Calculated properties

According to r2SCAN meta-GGA, MgMo2N3 (space group P63/mmc) has a volumetric mass density of 7.19 g/cm^3, a formation energy ΔE_cp relative to the most competing phases of 119 meV/atom, an E_coh of 5.33 eV per atom and an electronic density of states at the Fermi level N(E_F) of 0.25 per eV per atom.
When YFeO3 (perovskite, Pnma) is measured, the density is 5.667 g/cm³ (from unit-cell volume). At the r2SCAN+U level, YFeO3 (YFO) (space group R3c) shows a volumetric mass density of 5.48 g/cm^3 and a formation energy ΔE_cp relative to the most competing phases of 49 meV/atom.
According to r2SCAN+rVV10, Sn7Au6Si3P12 (space group Cmm2) has a volumetric mass density of 7.01 g/cm^3, a formation energy ΔE_cp relative to the most competing phases of 45 meV/atom and an E_coh of 3.81 eV per atom.
At the r2SCAN meta-GGA level, VBaCsSe4 (space group Pnma) shows a volumetric mass density of 4.38 g/cm^3, a formation energy ΔE_cp relative to the most competing phases of -59 meV/atom and an E_coh of 4.00 eV per atom.
According to rev-vdW-DF2, Cd2Mg2Te3I2 (space group I-4m2) has a volumetric mass density of 4.56 g/cm^3 and a formation energy ΔE_cp relative to the most competing phases of 29 meV/atom.
At the r2SCAN meta-GGA level, Gd2CF2 (space group P-3m1) shows a volumetric mass density of 7.84 g/cm^3, a formation energy ΔE_cp relative to the most competing phases of -71 meV/atom and an E_coh of 6.07 eV per atom.
At the r2SCAN meta-GGA level, Be2CuBS4 (space group I-42m) shows a volumetric mass density of 3.21 g/cm^3, a formation energy ΔE_cp relative to the most competing phases of 0 meV/atom and an E_coh of 4.52 eV per atom.
According to r2SCAN+rVV10, Al4As2S3 (space group Cc) has a volumetric mass density of 2.92 g/cm^3, a formation energy ΔE_cp relative to the most competing phases of 29 meV/atom and an E_coh of 4.31 eV per atom.
At the r2SCAN meta-GGA level, CuAgSb2Se4 (space group P21/m) shows a volumetric mass density of 5.91 g/cm^3, a formation energy ΔE_cp relative to the most competing phases of 13 meV/atom and an E_coh of 2.98 eV per atom.
At the r2SCAN meta-GGA level, BaSbTe3 (space group P21/c) shows a volumetric mass density of 5.73 g/cm^3, a formation energy ΔE_cp relative to the most competing phases of 38 meV/atom, an E_coh of 3.17 eV per atom and an electronic density of states at the Fermi level N(E_F) of 0.17 per eV per atom.
According to r2SCAN meta-GGA, SrC3I (space group P21/m) has a volumetric mass density of 4.40 g/cm^3, a formation energy ΔE_cp relative to the most competing phases of 37 meV/atom, an E_coh of 5.79 eV per atom and an electronic density of states at the Fermi level N(E_F) of 0.14 per eV per atom.
At the r2SCAN meta-GGA level, TiSi2O6 (space group C2) shows a volumetric mass density of 2.58 g/cm^3, a formation energy ΔE_cp relative to the most competing phases of 53 meV/atom and an E_coh of 6.52 eV per atom.